DFT results

According to DFT (r2SCAN), RhAu2Zn6 [C2/m] has a spectral width of the indefinite-permittivity range of 0.00 eV and an average interband ε₂ between 800 and 2500 nm of 33.

At the DFT (r2SCAN) level, Hf2CrPd [P4/mmm] shows a spectral width of the indefinite-permittivity range of 0.00 eV and an average interband ε₂ between 800 and 2500 nm of 32.